When MgZn5Se4Te2 (space group P3m1) is calculated with r²SCAN, the hole mass (harmonic mean over directions) is 0.317 m_e. We ran PBEsol on CsRbHCl (space group R3m, rhombohedral) and found that its mean electron mass is 0.50 m_e. When Co5Ni (space group P4/mmm) is calculated with PBEsol+DMFT, the largest lasting moment of a d shell in the paramagnet is 0.934 μB, the largest instantaneous moment of a d shell is 1.659 μB and the mass enhancement of the quasiparticles is 2.392. We ran AM05 on Ti₃Zn₂Ga (space group P4/mmm, tetragonal) ((001)-plane biaxial strain: -0.75%) and found that its volume is 14.8 Å³/atom.